DFT results

According to EV93, Ag6ZnGa (P-6m2) has a R at 589 nm of 81.13 %, a 589 nm refractive index of 0.924, an absorption index k at 589 nm of 3.986, a 193 nm refractive index of 1.048 and an absorption index k at 193 nm of 1.392.
According to r2SCAN meta-GGA, AlCu2Rh2Ti3 (Pmm2, No. 25) (+2.4% biaxial strain in (001), no Poisson relaxation) has a R at 589 nm of 51.31 %, a 589 nm refractive index of 3.333, an absorption index k at 589 nm of 2.934, a 193 nm refractive index of 1.288 and an absorption index k at 193 nm of 2.206.